nitrogen–chromium neutral-atom pair in isolation, state: lowest found, ratio: interaction energy / unscreened nuclear repulsion energy by scalar-relativistic r2SCAN (remark: not checked against measurements) -> screening function (1.4 Å apart) -0.00176
wurtzite GaN alloyed with In at 8.33% of the cation sites, (0001) thin film under -2% biaxial strain, one quasirandom Ga₄₄In₄N₄₈ supercell, monodomain state by DFT-PBEsol (remark: not checked against measurements) -> elastic constant C11 359 GPa, elastic constant C12 154 GPa, elastic constant C13 103 GPa, elastic constant C33 403 GPa, elastic constant C44 83 GPa
interstitially dissolved oxygen at the asymmetric 86° boundary between (8 9̄ 1 5) and (4 3̄ 1̄ 1̄5) facing planes in hcp ruthenium, number 42 of 143 candidate sites, most stable first, ranked by a machine-learned force field, solute areal density 0.97 nm⁻² by r2SCAN + Landauer transport (remark: this method missed its lab check on pure metals' clean boundaries) -> specific resistance added to the clean boundary's 0.030 fΩ m², specific resistance 0.844 fΩ m², mean electron reflection probability (incident from the (8 -9 1 5) grain) 55.2 %, mean electron reflection probability (incident from the (4 -3 -1 -15) grain) 60.9 %, Landauer conductance per area 0.6881 ×10¹⁵ S/m²
a regular Al-O bond near the interface of amorphous Al2O3 on amorphous InGa3Zn2O8, 0.8 Å into the amorphous Al2O3 from interface 2, total charge 0, reaction: Al-O + H2 → Al-H + H-O by RPBE (remark: one path at one site in one model; not checked against measurements) -> energy of the initial state relative to the neutral site alone and H2 in the gas 1.48 eV, energy of the transition state relative to the neutral site alone and H2 in the gas 1.73 eV, energy of the final state relative to the neutral site alone and H2 in the gas 1.67 eV
β-Si₃N₄(0001) (initially 6.0 F/nm² + 6.0 NH/nm²) after 2.0 (N → 3 F) exchanges per nm², in-plane supercell area: 1.50 nm2 by r2SCAN+rVV10 (remark: a rebuilt layer, which a real surface needn't reach; from a provisional projection) -> mean F-Si ICOHP (added F bonded to 1 Si) -9.08 eV, mean F-Si bond order ICOBI (added F bonded to 1 Si) 0.68
silicon–vanadium neutral-atom pair in isolation, lowest electronic state found, head-on collision, vs. center-of-mass energy by scalar-relativistic LDA (remark: not checked against measurements) -> distance of closest approach (at 1 eV) 1.606 Å, distance of closest approach (at 3 eV) 1.527 Å, distance of closest approach (at 10 eV) 1.360 Å, distance of closest approach (at 30 eV) 1.146 Å, distance of closest approach (at 100 eV) 0.909 Å, distance of closest approach (at 300 eV) 0.668 Å
phosphorus at the [11̄0] tilt Σ3 (111) symmetric coincidence-site-lattice grain boundary in BCC W, most favorable segregation site, 1 solute per 0.70 nm² by DFT-r2SCAN -> shortest P-W distance from the solute 2.24 Å, Bader charge of the P solute -1.04 e, Voronoi volume of the P solute 13.4 Å³
electron-induced dipolar dissociation (DD) of an isolated Mo(C₆H₆) molecule into [C₆H₆]⁺ and Mo⁻ by ωB97M-V//ωB97X-D3(BJ) (remark: not checked against measurements) -> thermochemical threshold energy at 0 K 9.64 eV